Simulation summary

1. AlAsGeSe [P4/mmm]: optB88-vdW average DOS within approximately ±0.2 eV of the Fermi level 0.228 states/eV per atom
2. hcp Ru [P63/mmc], (10-10) surface plane, 7.1 Å thick layer: LDA average DOS within approximately ±0.2 eV of the Fermi level 1.446 states/eV per atom
3. Ti2IrNiGe2 [Pmn21], (100) surface, 7.7 Å film: r2SCAN average DOS within approximately ±0.2 eV of the Fermi level 0.714 states/eV per atom
4. C54 Si2Ti, (010) surface plane, 10.2 Å thick layer: LDA average DOS within approximately ±0.2 eV of the Fermi level 0.535 states/eV per atom
5. Al3NiPd [P3m1]: PBE average DOS within approximately ±0.2 eV of the Fermi level 0.244 states/eV per atom
6. Ge2NiPt [P21/m], (010) surface plane, 3.6 Å thick layer: r²SCAN+rVV10 average DOS within approximately ±0.2 eV of the Fermi level 0.446 states/eV per atom
7. CGeSn2 [P63mc], (10-10) surface plane, 10.1 Å thick layer: PBE average DOS within approximately ±0.2 eV of the Fermi level 0.504 states/eV per atom
8. CoNiSi2, (010) film, about 12 Å thick (on the ordered crystal's own axes), with Ir for the outermost Co: PW91 average DOS within approximately ±0.2 eV of the Fermi level 0.419 states/eV per atom